Computed values

According to r2SCAN+rVV10, the (101) facet of δ′-dititanium nitride (7.4 Å film) has an electron work function of 2.92 eV.

According to r2SCAN+D3(BJ), CaAgTeCl in C2/m has a directionally averaged hole effective mass (harmonic mean) of 0.568 m_0.